With PET-MAD-S 1.6+D3(BJ) (machine-learned potential), we obtain for FrK<sub>4</sub>Br<sub>5</sub> (Immm, No. 71) a ΔE<sub>f</sub> of -2.1 eV atom⁻¹.
With DFT-PBEsol, we obtain for MgZnSeTe (R3m) an effective mass of electrons of 0.13 m_e.
Calculations on Zr<sub>3</sub>RhGa<sub>3</sub>Ge<sub>2</sub> (P-62m, No. 189) with HSEsol+SOC yield a calculated bandgap of 0.0 eV.
With r2SCAN+D3(BJ), we obtain for Tl<sub>3</sub>InH<sub>4</sub>S<sub>4</sub> (P1, No. 1) (remark: doubtful: the cell and its end members may not have kept one structure) a mixing enthalpy with respect to P-1 InHS and P-1 TlHS of -8.783 meV/atom.
Calculations on SrGa<sub>2</sub>B<sub>2</sub>O<sub>7</sub> (R32, No. 155) with MACE-MPA-0 (machine-learned potential) yield a ΔE<sub>f</sub> of -2.5 eV atom⁻¹.
With rVV10, we obtain for InGaTe2S (Cm) a ΔE<sub>f</sub> of -0.3 eV atom⁻¹.
Calculations on NiPt (Pm-3m) with LAK (remark: doubtful) yield an average electron speed at the Fermi level of 3.227 10⁵ m/s.
Calculations on La<sub>3</sub>Au<sub>3</sub>SbP<sub>2</sub>H<sub>3</sub> (R3, No. 146) with DFT-HSE06 yield a calculated minimum direct energy gap of 0.810 eV.
With PET-OMAD-S+D3(BJ) (machine-learned potential), we obtain for rhombohedral Ca3SiO5 (R3m) (-2.4% biaxial strain in the (10-10) plane) a frequency of the lowest Γ-point optical mode (negative values denote imaginary frequencies) of 33.49 cm⁻¹.
With DFT-r2SCAN, we obtain for Sn<sub>3</sub>Si<sub>4</sub>Ge<sub>7</sub> (R3m, No. 160) a unit-cell parameter a of 4.096 Å, a c of 70.49 Å, a density of 4.753 g/cm3 and a mean NN distance of 2.459 Å.
With MS2, we obtain for Ca<sub>2</sub>AuP (Fm-3m, No. 225) a V/N of 23 A^3/atom.
With DFT-PBEsol, we obtain for AgCaAsS<sub>4</sub> (I-4, No. 82) a frequency of the lowest Γ-point optical mode (negative values denote imaginary frequencies) of 51.06 cm⁻¹, an ε<sub>∞</sub> (isotropic average) of 6.588, an orientationally averaged refractive index in the long-wavelength limit of 2.567 and a Δn (n<sub>e</sub> − n<sub>o</sub>) of -0.290.
Calculations on Na<sub>3</sub>In<sub>3</sub>SeS<sub>5</sub> (P31m, No. 157) with DD-r2SCANH yield a calculated minimum direct energy gap of 3.485 eV.
Calculations on TaRh2Cu (P4/mmm) with DFT-r2SCAN yield a basal-plane resistivity scaling figure of merit (ρ<sub>0λ</sub>) of 29.20 10⁻¹⁶ Ω m² and an out-of-plane (c-axis) ρλ product of 35.60 10⁻¹⁶ Ω m².
Calculations on CoBiS (Pmn21) (+2.25% biaxial strain in the (010) plane) with r2SCAN+SOC yield a V/N of 19 A^3/atom.
With DFT-PBEsol, we obtain for Y<sub>10</sub>PN (P2/m, No. 10) ((001) plane strained biaxially by +1%) a frequency of the lowest Γ-point optical mode (negative values denote imaginary frequencies) of 34.04 cm⁻¹.
With DFT-PBEsol, we obtain for Ta<sub>2</sub>Ru<sub>2</sub>IrCo<sub>3</sub> (C2/m, No. 12) a bulk modulus K of 294 GPa.
Calculations on ordered TlAl<sub>0.5</sub>Ga<sub>0.5</sub>S<sub>2</sub> (I-42m, No. 121) with vdW-DF yield a D(E) averaged from about 0.2 eV below to about 0.2 eV above E<sub>F</sub> of 0.118 states/eV per atom.
Experimentally, unstrained HfO2 (monoclinic, P21/c) has a band gap of 5.7 eV. Calculations on tetragonal HfO<sub>2</sub> (uniaxial [001] strain of +4.5%) with DFT-HSE06 yield a calculated bandgap of 6.4 eV.
Calculations on Ti<sub>4</sub>Ir<sub>3</sub>PtGe<sub>4</sub> (P-43m, No. 215) with MN12-L yield a D(E) averaged from about 0.4 eV below to about 0.4 eV above E<sub>F</sub> of 0.967 states/eV per atom.
With DFT-PBEsol, we obtain for CdVO<sub>3</sub> (Cmcm, No. 63) a Debye temperature (elastic) of 297.5 K.
With DFT-r2SCAN, we obtain for K2InBiCl6 (R3) a directionally averaged hole effective mass (harmonic mean) of 0.484 m_e.
Calculations on CaHgO<sub>2</sub> (P6<sub>3</sub>/mmc, No. 194) with r2SCAN+D3(BJ)-ATM yield a frequency of the lowest Γ-point optical mode (negative values denote imaginary frequencies) of 11.67 cm⁻¹, an ε<sub>∞</sub> (isotropic average) of 3.947, an orientationally averaged refractive index in the long-wavelength limit of 1.987 and a Δn (n<sub>e</sub> − n<sub>o</sub>) of 0.280.
Calculations on Mg<sub>2</sub>YZn<sub>4</sub> (I4/mmm, No. 139) with PET-OMAD-S (machine-learned potential) yield a ΔE<sub>f</sub> of -0.2 eV atom⁻¹.